Task: estimate the ωB97X-D3(BJ) result for the transition state for the gas-phase protolysis reaction TiI4 + HCl → TiClI3 + HI (singlet pathway).
Answer: interatomic distance R(Ti-I) of the cleaving bond 2.84 Å, Mayer bond order of the breaking Ti–I bond 0.65, interatomic distance R(H-Cl) of the cleaving bond 1.63 Å, Mayer bond order of the breaking H–Cl bond 0.35, forming Ti–Cl bond length 2.40 Å and MBO of the forming Ti–Cl bond 0.76